Computed values

According to BSE on r2SCAN, WOF4 (space group I4, #79) has a linear dichroism in O K-edge XAS of 6.73 Mb and a redshift of the first oxygen K-edge peak from the conduction band onset by the Bethe-Salpeter equation of 3.9 eV.
At the BSE on r2SCAN level, K4O2F2 (space group C2/m, #12) shows a linear dichroism in O K-edge XAS of 14.80 Mb and a redshift of the first oxygen K-edge peak from the conduction band onset by the Bethe-Salpeter equation of 4.4 eV.
At the BSE on r2SCAN level, V3O2F13 (space group P-1, #2) shows a linear dichroism in O K-edge XAS of 10.78 Mb and a redshift of the first oxygen K-edge peak from the conduction band onset by the Bethe-Salpeter equation of 3.8 eV.
At the BSE on r2SCAN level, OF7P (space group Pm, #6) shows a linear dichroism in O K-edge XAS of 24.10 Mb and a redshift of the first oxygen K-edge peak from the conduction band onset by the Bethe-Salpeter equation of 9.3 eV.